DFT results

| crystal | symmetry | system | method | remark | E_f [eV] |
|---|---|---|---|---|---|
| rhombohedral PbBi2ZrO6 | R3, No. 146 | Pb_Bi^{0} center (site 2 of 2), 30-site supercell, all Δμ = 0 relative to the elemental phases | DFT-r2SCAN | doubtful: it includes the strain energy of another functional's geometry | 0.46 |
| monoclinic ordered Ge0.25Si0.75O2 | C2, No. 5 | Ge_Si^{0} center (site 1 of 2), 24-site supercell, all Δμ = 0 relative to the elemental phases | DFT-r2SCAN | doubtful: the cell isn't fully relaxed | 3.84 |
| hexagonal cesium manganese iodide | P6_3/mmc, No. 194 | V_Mn^{0} center, 30-site supercell, all Δμ = 0 relative to the elemental phases | MACE-MPA-0 (machine-learned potential) | doubtful | 1.15 |
| orthorhombic WTiIr2O8 | Immm, No. 71 | H_i^{0} center, 24-site supercell, all Δμ = 0 relative to the elemental phases | DFT-PBE | doubtful: it includes the strain energy of another functional's geometry | 0.24 |
| trigonal MoSi4C5 | P3m1, No. 156 | Mo_Si^{0} center (site 2 of 4), 40-site supercell, all Δμ = 0 relative to the elemental phases | DFT-PBEsol | - | 3.78 |
| cubic niobium carbide | F-43m, No. 216 | V_Nb^{0} center, in the carbon-rich limit, using a cell of 32 atoms | DFT-PBE | - | 4.25 |
| trigonal GaAl2PAs2 | P3m1, No. 156 | Al_P^{0} center, 24-site supercell, all Δμ = 0 relative to the elemental phases | PBEsol+D3(BJ) | doubtful: it includes the strain energy of another functional's geometry | 3.52 |
| K3AuGe4 | Pmmn | neutral Ge vacancy (site 2 of 2), 32-atom cell, from the pure elements | DFT-r2SCAN | doubtful | 1.54 |
| SrHfCu10 | P6/mmm | neutral Cu vacancy (site 3 of 3), 36-atom cell, from the pure elements | PET-OMat-S+D3(BJ) (machine-learned potential) | - | 0.54 |
| tetragonal TiZrCN | P4/mmm, No. 123 | V_N^{0} center, 32-site supercell, all Δμ = 0 relative to the elemental phases | DFT-r2SCAN | - | 2.87 |
| orthorhombic CoPt2Cu | Pmmm, No. 47 | V_Pt^{0} center, 32-site supercell, all Δμ = 0 relative to the elemental phases | DFT-r2SCAN | doubtful: it includes the strain energy of another functional's geometry | 1.80 |
| monoclinic RuNiGeSi | P2_1, No. 4 | Si_Ge^{0} center, 32-site supercell, all Δμ = 0 relative to the elemental phases | PET-OMAD-S (machine-learned potential) | - | -0.66 |
| tetragonal rubidium niobate | P4mm, No. 99 | V_Rb^{0} center, 30-site supercell, all Δμ = 0 relative to the elemental phases | PET-OMat-S+D3(BJ) (machine-learned potential) | - | 4.10 |
| NaAuF4 | I4/mcm | neutral F vacancy, 24-atom cell, from the pure elements | DFT-PBEsol | - | 3.10 |
| tetragonal HfZrSi2O8 | I-4m2, No. 119 | V_Si^{0} center (site 1 of 2), 36-site supercell, all Δμ = 0 relative to the elemental phases | SevenNet-0 (machine-learned potential) | - | 14.12 |
| trigonal InGa2NAs2 | P3m1, No. 156 | In_Ga^{0} center (next to 4 As), 24-site supercell, all Δμ = 0 relative to the elemental phases | DFT-PBE | doubtful: it includes the strain energy of another functional's geometry | 0.97 |
| IrCu7 | P4/mmm | neutral Cu vacancy (site 2 of 4), 32-atom cell, Cu-rich | DFT-PBEsol | - | 1.75 |
| InAlSbAs | P3m1 | neutral In vacancy (next to 4 Sb), 36-atom cell, from the pure elements | PET-OMat-S (machine-learned potential) | - | 1.21 |
| monoclinic TaW6Mo | P2/m, No. 10 | V_Ta^{0} center, 32-site supercell, all Δμ = 0 relative to the elemental phases | MACE-MPA-0 (machine-learned potential) | - | 3.81 |
| trigonal zinc silicon nitride | P3m1, No. 156 | V_N^{0} center (next to 1 Si), 36-site supercell, all Δμ = 0 relative to the elemental phases | DFT-PBE | - | 1.52 |
| θ-tantalum nitride | P-6m2, No. 187 | V_N^{0} center, in the nitrogen-rich limit, using a cell of 36 atoms | PET-OMAD-S (machine-learned potential) | - | 4.18 |
| In2PAs | P3m1 | neutral In interstitial, 32-atom cell, from the pure elements | PET-OMat-S (machine-learned potential) | - | 1.76 |
| trigonal germanium | P-3m1, No. 164 | O_i^{0} center, 36-site supercell, all Δμ = 0 relative to the elemental phases | DFT-PBEsol | doubtful | -1.36 |
| rhombohedral RuCuAl4 | R-3m, No. 166 | V_Ru^{0} center, 24-site supercell, all Δμ = 0 relative to the elemental phases | DFT-PBEsol | - | 1.54 |
| orthorhombic ordered Ga0.125Al0.875N | Pmm2, No. 25 | V_Al^{0} center (site 4 of 5), 32-site supercell, all Δμ = 0 relative to the elemental phases | DFT-PBEsol | - | 9.43 |
| rhombohedral ordered Zr0.5Ti0.5N | R-3m, No. 166 | Zr_Ti^{0} center, 28-site supercell, all Δμ = 0 relative to the elemental phases | DFT-r2SCAN | - | 0.09 |
| InGaSe2 | P-3m1 | neutral H interstitial, 32-atom cell, from the pure elements | DFT (LDA) | doubtful: it includes the strain energy of another functional's geometry | 0.98 |
| Ga2Al3As3Sb2 | Cm | neutral As vacancy (site 3 of 3), 30-atom cell, from the pure elements | DFT-PBEsol | doubtful | 2.74 |
| tetragonal lithium indium oxide | I4_1/amd, No. 141 | Li_In^{0} center, (001) biaxial strain ε = +1.2%, 32-atom cell, relative to the pure elements | DFT-r2SCAN | doubtful: it includes the strain energy of another functional's geometry | 3.64 |
| trigonal Al3P2As | P3m1, No. 156 | Cu_i^{0} center, 24-site supercell, all Δμ = 0 relative to the elemental phases | DFT-PBE | - | 1.79 |
| Sn2GeSi3N8 | Pm | neutral Si vacancy (site 2 of 3), 28-atom cell, from the pure elements | PET-OMat-S (machine-learned potential) | - | 9.13 |
| CaH4CdO4 | - | V_H^{0} center (site 2 of 2) in a sheet, 20-site supercell, all Δμ = 0 relative to the elemental phases | PET-OMat-S (machine-learned potential) | - | 3.18 |